DFT results

We ran MACE-MPA-0 (machine-learned potential) on Al8PAs3Sb4 (C2) and found that its bulk modulus is 63 GPa.

When σ-Ta2Al (P42/mnm) (+2.4% biaxial strain in the (001) plane, other dimensions held) is calculated with DFT (r2SCAN), the calculated band gap is 0.00 eV. In experiments on unstrained Ta2Al (P42/mnm), the band gap is 0 eV (metallic, no gap).

When ordered Si0.5Ge0.5 (P3m1, no. 156) is calculated with DFT (PBEsol), the hole mass (harmonic mean over directions) is 0.164 m_e.

When ordered TlAlSe1.5S0.5 (Pm, no. 6) is calculated with DFT (r2SCAN), the formation energy is -0.88 eV/atom.

When HfZrSeO5 (Pm, no. 6) (-1.5% strain along the [010] axis, no transverse cell relaxation) is calculated with r²SCAN50, the calculated smallest direct gap is 4.326 eV.

We ran vdW-DF2 on Hf3Te2 (I4/mmm, no. 139) (+2.25% [100] uniaxial strain) and found that its volume is 28.2 Å³/atom.

We ran AM05 on In2PbFeCl6 (R-3, no. 148) (-2.4% [11-20] uniaxial strain) and found that its net magnetic moment is 0.40 μB/atom.

When HfZrVSe6 (P3m1, no. 156) is calculated with DFT (PBEsol), the net magnetic moment is 0.21 μB/atom.

We ran DFT (r2SCAN) on HfFeNiSi2 (I-4m2, no. 119) and found that its calculated band gap is 0.00 eV.

When ordered BaCa2Si1.5Ge0.5O7 (Pm, no. 6) is calculated with MACE-MPA-0 (machine-learned potential), the lowest optical phonon at the zone centre (negative if imaginary) is 28.60 cm⁻¹.

When Ca2HfSnPN3 (Pm, no. 6) is calculated with DFT (r2SCAN), the mean distance from the Hf site to its 3 nearest neighbours is 2.128 Å.

We ran DFT (r2SCAN) on Zn3CdHfO6 (R3m, no. 160) and found that its volume is 13.2 Å³/atom.